SrTiPt2Al (I-4m2), Sn substituting for Al, 1 in 5 by r²SCAN+SOC → energy of substitution 0.65 eV